* anion bond dissociation (AgH⁻ → H + Ag⁻, gas phase): ωB97M-V//ωB97X-D3(BJ) (remark: not checked against measurements) fragmentation energy at 0 K 1.75 eV
* TeO3⁺ → O⁺ + TeO2 in the gas phase: ωB97M-V//ωB97X-D3(BJ) (remark: not checked against measurements; unsure, as CCSD(T) disagrees; spin-contaminated) fragmentation energy at 0 K 4.10 eV